an adlayer of atomic F on Al-terminated γ-TiAl(110), 1.37 nm² cell by rev-vdW-DF2 (remark: not checked against measurements; the surface itself rearranges; lies above a mixture of thinner and denser layers in rev-vdW-DF2) => E_form per adsorbate (mean, 6.6 nm⁻², F2(g) reference) -4.40 eV, E_form per adsorbate (mean, 8.8 nm⁻², F2(g) reference) -4.37 eV, E_form per adsorbate (mean, 13.1 nm⁻², F2(g) reference) -4.42 eV, E_form per adsorbate (mean, 15.3 nm⁻², F2(g) reference) -4.42 eV, E_form per adsorbate (mean, 17.5 nm⁻², F2(g) reference) -4.42 eV
a 2-atom Rh cluster on bare α-MoO3(010), unreacted with the surface by DFT (PBEsol) (remark: the same calculation in r2SCAN+rVV10 missed its lab check; an atom lies within the surface) => energy of the heaped or upright form less the flat-lying form 0.12 eV
one Pt atom on free-standing monolayer graphene with a pore from four removed atoms (one C and its three nearest neighbours) edged by 6 atoms each bearing one H by rev-vdW-DF2 on r2SCAN+rVV10 geometries (remark: not checked against measurements; an electronic state is unsure; leaving the opening costs more) => E_b for penetration through the sheet, from the landing site 0.84 eV
In-Ga-Zn oxide (amorphous, 2:1:1 metal atomic ratio), O atom (of a hydroxyl; neighbours Zn at 1.97 Å (which has 4 O), Zn at 2.02 Å (4 O), In at 2.24 Å (6 O); H at 1.006 Å; 1.01 Å from the defect) at interstitial H (charge +1; as a hydroxyl; nearest metals Zn at 2.2 Å, Ga at 2.4 Å, Zn at 2.4 Å, In at 2.6 Å and In at 2.8 Å) by HSE06 ΔSCF on r2SCAN geometries (remark: a learned potential made the glass; without the cell's charged background, about 0.2 eV higher per unit of positive charge) => O 1s core-level shift (CLS) from the mean O binding energy in the pristine film 1.61 eV
*CH3O → *CH3 + *O on the Co/Si-terminated CoSi(100) facet by rev-vdW-DF2 => r(C···O) of the scissile bond in the transition structure 1.89 Å, TS imaginary mode frequency with a frozen slab (absolute value) 625 cm^-1, net atomic Bader charges summed over the adsorbate in the transition state -0.97 e, ΔE_ZPE‡ for the forward reaction -0.11 eV
α-cristobalite SiO2(101) with 4.9 Q3 silanols (single Si-OH) per nm², reaction O-SiMe2(NMe2)* + H2O2 → O-SiMe2(OOH)* + HNMe2 (co-reactant's ligand exchange; following O-H* + SiMe2(NMe2)2 → O-SiMe2(NMe2)* + HNMe2; the grafted Si is bonded to one O of the surface), 1.63 nm² slab cell by transition-state theory on HSE06-D3(BJ)//r2SCAN+rVV10 (remark: r2SCAN+rVV10 missed its lab check on barriers; a higher saddle may lie on the way; a lower path may exist) => log10 k_ads→TS (k in s⁻¹) at 100 °C -0.7, log10 k_ads→TS (k in s⁻¹) at 200 °C 2.1, log10 k_ads→TS (k in s⁻¹) at 300 °C 3.9, log10 k_ads→TS (k in s⁻¹) at 400 °C 5.1
Al3Sc (Pm-3m), Cr on Al's site, rich limits set by the pure elements or spontaneous vacancies, ignoring other compounds by optB86b-vdW on r2SCAN geometries (remark: not checked against measurements) => solution energy of Cr under Al-rich conditions, relative to bulk Cr 1.13 eV, solution energy of Cr under Sc-rich conditions, relative to bulk Cr 0.49 eV
gas-phase reaction SiMe3(NHSiMe3) + NH3 → SiMe3(NH2) + SiMe3(NH2) by ωB97M(2)//PBE0-D3(BJ) (remark: not checked against measurements) => ΔH_298K for the reaction 16.5 kJ mol⁻¹
an isolated pair of neutral Cr and Pt atoms, lowest electronic state found, relative to the separate atoms by scalar-relativistic ωB97M-V (remark: not checked against measurements; lacks spin-orbit coupling, which matters here) => interaction energy at a separation of 1 Å 144.8 eV, interaction energy at a separation of 1.1 Å 88.04 eV, interaction energy at a separation of 1.2 Å 53.75 eV, interaction energy at a separation of 1.3 Å 32.43 eV, interaction energy at a separation of 1.4 Å 19.40 eV, interaction energy at a separation of 1.5 Å 11.35 eV
In-Ga-Zn oxide (amorphous, 1:3:6 metal atomic ratio), Zn atom (with a share of the trapped electrons; neighbours O at 1.95, 2.00 and 2.02 Å; nearest metal Zn at 2.62 Å; 1.8 Å from the defect) at an O vacancy (charge 0; the missing O was bonded to 4 Zn; nearest metals Zn at 1.6 Å, Zn at 1.7 Å, Zn at 1.8 Å, Zn at 1.9 Å and Zn at 2.7 Å) by HSE06 on r2SCAN geometries (remark: such values missed their lab check; a learned potential made the glass) => QCC C_Q for Zn-67 14.9 MHz, asymmetry parameter η of the electric field gradient tensor 0.65
gas-phase reaction SiMe3F → SiMe2F + Me by ωB97M(2)//PBE0-D3(BJ) => BDE_298 404.2 kJ mol⁻¹
trigonal Ni2Al3 (P-3m1, No. 164), migration of a lattice Al atom into a neighboring V_Al site, 2.88 Å hop of Al from Wyckoff position 1a to Wyckoff position 2d, jump vector (0.33, 0.67, -0.35) in fractional coordinates by DFT (PBEsol) (remark: not checked against measurements) => migration barrier 0.89 eV, saddle-point energy relative to the final state of the forward jump 0.90 eV
Ag (Fm-3m) by PBEsol + non-self-consistent spin-orbit coupling on rescaled r2SCAN geometries (remark: not checked against measurements) => bulk ballistic G/A along [100] (T = 300 K) 0.870 ×10¹⁵ S/m²
acetic acid adsorbed on bare monoclinic ZrO2(-111), coverage 0.75 per nm², reacted: split into C2H3O2 (on Zr) and H (on O), 1 O-H bond opened by r2SCAN+rVV10 (remark: other products may be lower) => reactive adsorption energy from the gas (negative if exothermic) -2.80 eV
1.5×10²¹ cm⁻³ Te-doped Si3Ge (P-4m2 host, Ge-site dopant fraction 12.5%), ordered alloy, periodically repeated neutral dopants, lattice constants fixed at the undoped r2SCAN values, no SOC by LAK on r2SCAN geometries (remark: the same calculation in HSE06 missed its lab check) => calculated dopant-induced band-gap change ΔE_g between host-derived band edges -0.408 eV
a regular Si-Si bond near the interface of SiO2 on Si(001) under 1.5% biaxial compression, 1.5 Å into the Si from interface 1, at a site bonded to 1 O + 3 Si by DFT (r2SCAN) (remark: one site in one model; one charge is only metastable; a lower state of another sort isn't counted; the same calculation in HSE06 missed its lab check) => (+2/0) charge transition level above the Si VBM -0.82 eV